Simulation summary

Calculations on a Ga atom (bonded to 4 O; 2.81 Å from the defect) at interstitial H (charge +1; as a hydroxyl; nearest metals Ga at 2.4 Å, In at 2.7 Å, Ga at 2.8 Å, Zn at 2.9 Å and Ga at 2.9 Å) in reduced-density amorphous InGaZnO4 (ρ = 5.53 g cm⁻³) with HSE06 on r2SCAN geometries (remark: such values missed their lab check; a learned potential made the glass) yield a ⁷¹Ga quadrupolar coupling constant C_Q of -12.4 MHz.